Crystal & Case & Theory & Remark & Position of the +2/+1 level above the valence-band top of orthorhombic Hf0.5Zr0.5O2 [eV] & Position of the +1/0 level above the valence-band top of orthorhombic Hf0.5Zr0.5O2 [eV] & Position of the -1/-2 level above the valence-band top of orthorhombic Hf0.5Zr0.5O2 [eV] \\
\hline
an O vacancy with 2 Al in place of Hf and Zr beside it near the interface of orthorhombic Hf0.5Zr0.5O2(100) on amorphous SiO2 & 0.3 Å into the orthorhombic Hf0.5Zr0.5O2 from interface 1 & DFT-HSE06 & one site in one model; a metastable level; this method missed its lab check & 1.90 & 1.17 & 3.34 \\